At the SevenNet-0 (machine-learned potential) level, the InGaAl2N4 (010) surface (No. 8) (film thickness 4.8 Å) shows a γ_surf of 1.60 J m⁻².
According to HSE06@PBE, the ZnSeO4 (001) surface (No. 13) (film thickness 4.8 Å) (remark: doubtful: the cells may differ in a second way, such as a distortion that only some of them made, so their differences needn't come from the stated change) has a theoretical E_g (direct) of 4.984 eV.
According to PBE, the C54-TiSi2 (100) surface (film thickness 7.2 Å) has a γ_surf of 2.08 J m⁻².
At the vdW-DF-cx level, the Al_Zn defect (site 2 of 5) in ZnS (No. 8) (sublattice concentration 1/15) (remark: doubtful: it includes the strain energy of another functional's geometry) shows a substitution energy E_sub of 1.25 eV.
According to PW91, AgCu2Sn (No. 59) (remark: doubtful: it includes the strain energy of another functional's geometry) has a formation enthalpy of 0.11 eV/atom.
At the Stillinger-Weber (force field) level, the (110) surface of zinc-blende CdS (F-43m) (14.6 Å film) shows a γ_surf of 0.92 J m⁻².
According to LDA, the Al2O3 (11-20) surface (No. 148) (film thickness 9.6 Å) has a CBM depth below vacuum of 4.06 eV. Experiment gives Al2O3 (amorphous) an electron affinity of 3 eV.
According to AM05, the V_Ti^{0} defect in TiNbCN (No. 123) (supercell size: 32 atoms, reference: pure elements) (remark: doubtful: it includes the strain energy of another functional's geometry) has an energy of formation of 4.34 eV.
At the LDA level, the (010) surface of Nb2WMo (Cmmm) (4.5 Å film) shows a theoretical bandgap energy of 0.00 eV.
At the PBEsol level, the CsRbTiF6 (11-20) surface (No. 156) (film thickness 6.0 Å) shows a γ_surf of 0.25 J m⁻².
At the r²SCAN+D3(BJ) level, the V_Sb^{0} defect (site 1 of 3) in BiSb3Se2Te4 (No. 8) (30-atom host supercell) (remark: doubtful) shows a total magnetic moment per cell of 0.348 Bohr magnetons and a maximum local spin moment of 0.033 Bohr magnetons.
According to PBEsol, TiTa3Nb2N6 (No. 6) has an a of 2.949 Å, a unit-cell parameter b of 5.463 Å and a unit cell dimension c of 7.791 Å.
According to PBE, the Ti_i^{0} defect in Ti4HgPbC2 (No. 187) (supercell size: 32 atoms, reference: pure elements) (remark: doubtful: it includes the strain energy of another functional's geometry) has an energy of formation of 4.69 eV.
At the r²SCAN level, the (001) surface of KSbS2 (C2/c) (11.9 Å film) (remark: doubtful: it includes the strain energy of another functional's geometry) shows a γ_surf of 0.16 J m⁻².
At the PBEsol level, FePt2Ni (No. 47) shows a Poisson's ratio (Voigt–Reuss–Hill average) of 0.309, a v_L (polycrystal) of 4.871 km/s, a transverse sound velocity v_t of the polycrystalline aggregate of 2.558 km/s and a Θ_D (elastic) of 361.3 K.
According to PBEsol, the (100) facet of wakefieldite (YVO4) (film thickness 7.1 Å) has an average nearest-neighbor distance ⟨d_NN⟩ of 1.788 Å, a geometric slab thickness excluding atomic radii of 6.069 Å and a closest atom–atom distance of 1.656 Å.
At the PBE+D3(BJ) level, a neutral Se-on-S antisite in Ga2SeS (P-6m2) (32-atom cell) shows a theoretical maximum gap around the Fermi energy of 1.014 eV and a theoretical energy of the lowest unoccupied state relative to the highest occupied state of 1.014 eV.
At the HSE06 level, a two-dimensional structure of HfPtS4 (No. 10) (thickness of 2 layers) (remark: doubtful: the cells may differ in a second way, such as a distortion that only some of them made, so their differences needn't come from the stated change) shows an E_vac − E_VBM of 6.63 eV.
According to HSE06, In substituting for Ti in TiRuO4 (Cmmm) (1 in 4) (remark: doubtful: the cells may be in different spin or electronic states, so their differences needn't come from the stated change) has a total magnetic moment per cell of 1 Bohr magnetons and a maximum local spin moment of 1.757 Bohr magnetons.
According to PBEsol, B1 MgSe has a mean atomic volume of 21.0 Å3/atom.
According to PBE, BaS (No. 194) (remark: doubtful: it includes the strain energy of another functional's geometry) has a formation enthalpy of -2.01 eV/atom. Experiment gives BaS (Fm-3m) a formation enthalpy of -108.1 kcal/mol (298 K).
At the PBEsol level, a neutral Li vacancy in LiH (Fm-3m) (54-atom cell, Li-rich) shows an energy of formation of 3.12 eV.
According to PBEsol, In2Ga4P3As3 (No. 1) has a theoretical bandgap energy of 0.58 eV.
At the PBEsol level, Na3LiS6 (No. 8) (remark: doubtful) shows an electron band mass of 0.50 m_e.
According to AM05, rock-salt NbN has a DOS within ~0.4 eV of E_F of 0.460 states/eV per atom.
At the PBE level, the CaF2-type NiSi2 (111) surface (film thickness 15.6 Å) shows a work function Φ of 4.53 eV. When NiSi2 (Fm-3m) is measured, the work function is 5.03 eV.
At the AM05 level, the CoNiGeSi (010) surface (No. 26) (film thickness 11.8 Å) shows a work function Φ of 3.96 eV.
At the PBE level, the (010) surface of Pb2SnS2Se (Cm) (8.5 Å film) shows an E_vac − E_VBM of 4.47 eV.
At the PBE+D3(BJ) level, LiBi4Sb4InTe14 (No. 10) shows an average distance between Bi and its 6 nearest neighbours of 3.136 Å and an average distance between Sb and its 6 nearest neighbours of 3.098 Å.
At the optB86b-vdW level, B20 CoSi shows a theoretical bandgap energy of 0.00 eV.
At the LDA level, the WP2 (010) surface (No. 36) (film thickness 11.2 Å) shows a DOS within ~0.2 eV of E_F of 0.396 states/eV per atom.
According to PBE+D3(BJ), the V_Si^{0} defect in ZnSiN2 (No. 160) (28-atom host supercell) (remark: doubtful: the moment doesn't fit the electron count, so bands are partly filled on this k-mesh) has a total magnetic moment per cell of 1.184 Bohr magnetons and a maximum local spin moment of 0.664 Bohr magnetons.